Calculated properties

According to r2SCAN meta-GGA, CaGeWO6 (Pna2_1) has a calculated least direct gap of 3.32 eV.

At the HSE06 hybrid DFT level, Ba3(PO4)2 (R-3m) shows a calculated least direct gap of 7.03 eV and a calculated band gap with spin-orbit coupling of 6.98 eV.

At the r2SCAN+U+rVV10 level, La2CuSe4O12 (P2_1/c) shows a calculated least direct gap of 2.57 eV.

According to HSE06 hybrid DFT, MgTiV4O9 (magnesium titanium vanadium oxide) (P-3) has a calculated least direct gap of 1.92 eV, a density of 4.62 g/cm³ and an energy above competing phases of 36 meV/atom.

At the HSE06 hybrid DFT level, Mo6CaLiNaSe8 (P1) shows a calculated least direct gap of 1.89 eV and a calculated band gap with spin-orbit coupling of 1.77 eV.

At the HSE06 hybrid DFT level, Al3Ga3Cu2TeS9 (P1) shows a calculated least direct gap of 2.73 eV and a calculated band gap with spin-orbit coupling of 2.72 eV.

At the HSE06 hybrid DFT level, Bi2ZnO4 (bismuth zinc oxide) (Pnma) shows a calculated least direct gap of 3.22 eV.

At the HSE06 hybrid DFT level, disodium ditungstate (Cmce) shows a calculated least direct gap of 5.44 eV.

At the HSE06 hybrid DFT level, CdGa4O7 (cadmium gallium oxide) (C2/c) shows a calculated least direct gap of 3.81 eV and a calculated band gap with spin-orbit coupling of 3.81 eV.

According to HSE06 hybrid DFT, BaHfTe3 (Pnma) has a calculated least direct gap of 0.35 eV and a calculated band gap with spin-orbit coupling of 0.19 eV.

At the HSE06 hybrid DFT level, SiSe (Cmc21) shows a calculated least direct gap of 1.14 eV.

At the HSEsol level, Ca4Al6O13 (I-43m) shows a calculated least direct gap of 5.57 eV, a density of 2.64 g/cm³ and an energy above competing phases of 61 meV/atom. Experimentally, Ca4Al6O13 (I-43m) has a density of 2.5 g/cm³ (sodalite type, single crystal, directly measured density).

At the HSE06+D3 level, Bi4Hf3S12 (C2/m) shows a calculated least direct gap of 1.89 eV, a calculated band gap with spin-orbit coupling of 1.28 eV, a density of 6.47 g/cm³ and an energy above competing phases of 84 meV/atom.

According to HSE06 hybrid DFT, V2SiO4 (Pnma) has a calculated least direct gap of 3.13 eV.

At the HSE06 hybrid DFT level, R-diniobium pentoxide shows a calculated least direct gap of 4.54 eV, a calculated band gap with spin-orbit coupling of 3.86 eV, a density of 4.53 g/cm³ and an energy above competing phases of -74 meV/atom. Experimentally, Nb2O5 (monoclinic) has a density of 4.6 g/cm³. Experimentally, Nb2O5 (orthorhombic, Pbam) has a band gap of 3.5 eV. Experimentally, Nb2O5 (phase not stated) has a band gap of 3.4 eV (n-type).

At the HSE06 hybrid DFT level, LiTl4F5 (I4/m) shows a calculated least direct gap of 3.26 eV.